DFT results

| compound | space group | case | functional | energy of formation [eV/atom] | measured |
|---|---|---|---|---|---|
| L12 Cu3Pd | Pm-3m, #221 | - | r²SCAN | -0.1 | - |
| Cu4Ga4Sc3 | Immm, #71 | - | r²SCAN | -0.5 | - |
| InIrLu2 | Fm-3m, #225 | - | r²SCAN | -0.7 | - |
| Tb5GeTe5 | C2/m | - | r²SCAN | -1.6 | - |
| Fe6CoGe | R-3m | - | r²SCAN | -0.1 | - |
| NaZnSb | P63/mmc | - | r²SCAN+rVV10 | -0.4 | - |
| ScNi2In | Fm-3m | - | r²SCAN+rVV10 | -0.5 | - |
| Hf6CN2 | P-31m | no spin | r²SCAN | -1.2 | - |
| Ba3Al2N4 | Pnna | - | r²SCAN+rVV10 | -1.2 | - |
| FGdO4S | P21/c, #14 | - | r²SCAN | -2.7 | - |
| Ag2Br6Mo | R-3, #148 | - | r²SCAN+rVV10 | -0.6 | - |
| CaO2Zn | Pnma, #62 | - | r²SCAN+rVV10 | -2.4 | - |
| MoB4 | Immm | - | r²SCAN+rVV10 | -0.2 | - |
| Au2Ga2S3Te | C2, #5 | - | r²SCAN | -0.4 | - |
| CrO48Sc11W12 | P2/m, #10 | - | r²SCAN+U | -2.9 | - |
| As3GeInZn | Cm, #8 | - | r²SCAN+rVV10 | -0.2 | - |
| AlLuO3 | P63cm, #185 | - | r²SCAN | -3.6 | - |
| CaGeNaPt2 | C2, #5 | - | r²SCAN | -0.8 | - |
| Al2Cr2FeMn | P4mm, #99 | - | r²SCAN | -0.1 | - |
| HfPd6Ta | P4/mmm, #123 | - | r²SCAN | -0.7 | - |
| HgSb4Sn2Zn | I-4, #82 | - | r²SCAN+rVV10 | 0.0 | - |
| N6Sc5Y | C2/m, #12 | - | r²SCAN | -2.1 | - |
| orthorhombic CaHfO3 | Pnma | - | HSE | -3.5 | formation enthalpy -433 kcal/mol (298 K) |
| Be15Hf6Ni8 | Fm-3m, #225 | - | GGA-PBEsol | -0.4 | - |
| Ti4NiSb2 | I4/mcm | - | r²SCAN | -0.5 | - |
| AgGaS5Zn3 | P1, #1 | - | r²SCAN | -0.8 | - |
| CuNi2O4 | I41/amd, #141 | - | HSE | -0.9 | - |
| O5Ra2W | Pnma, #62 | - | r²SCAN+rVV10 | -2.9 | - |
| InSc2Zn2 | P4/mbm, #127 | - | r²SCAN | -0.5 | - |
| FeB-type HfSi | - | - | GGA-PBEsol | -0.9 | formation enthalpy -34 kcal/mol (298 K, listed as formation energy) |
| Au2Gd | I4/mmm, #139 | - | r²SCAN | -0.9 | - |
| Cu3Ta | Pm-3m, #221 | - | r²SCAN | 0.4 | - |